{"formula": "ZnInGaO4", "sg": "R3m", "case": "Be on Ga's site, ordered model, charge -1", "xc": "r2SCAN meta-GGA", "minimum beryllium–oxygen separation r_min [Å]": 1.62, "k_stretch(Be–O) for the nearest O [eV/Å²]": 6.4, "interatomic distance r between Be and its 2nd–4th closest O atoms [Å]": 1.74, "Be–O stretching force constant for the 2nd to 4th nearest O atoms [eV/Å²]": 0.8, "interatomic distance r(Be–O) to the 5th closest O atom [Å]": 3.17, "spring constant along the line from beryllium to the 5th closest oxygen atom [eV/Å²]": -0.8}